Benchmark for Hf5CuSb3 (P63/mcm)

Lattice constant a
- calculated, r2SCAN meta-GGA: 8.532 Å
- expt.: 8.476 Å (Hf5Sn3Cu type)

Lattice constant c
- calculated, r2SCAN meta-GGA: 5.723 Å
- expt.: 5.724 Å (Hf5Sn3Cu type)